First-principles data

r2SCAN on HSE06 geometries gives a Si antisite on the N site in beta-silicon nitride (charge 0, spin 1/2, on the N site with 3 Si at a mean 1.73 Å, about C3h symmetry, nucleus: N with 3 Si at 1.71 to 1.74 Å, 3.04 Å from the atom with the most spin, mean of 6 alike) (remark: this charge is never the stable one) a ¹⁴N nuclear quadrupole coupling constant of -2.07 MHz and a Voronoi atomic spin population ρ of 0.016 electrons.